Calculated properties

Within PBEsol, SnPtS2Te2 (Imm2, #44) (-1% axial strain in the [010] direction) is found to have a mean density of states in a window of roughly ±0.4 eV centred on EF of 0.279 states/eV per atom, an E_strain of 0.345 meV per atom and a uniaxial stress (tension positive) of -0.411 GPa.